Computed values

MgScNO in P4/mmm, Y substituting for Sc, 1 in 8 | MS-B86bl | substitution energy: 0.94 eV
rhombohedral KInCl3 in #146, Cd substitutional on In (site 1 of 2), substitution level 1/8 | PBEsol (remark: doubtful) | substitution energy: 0.71 eV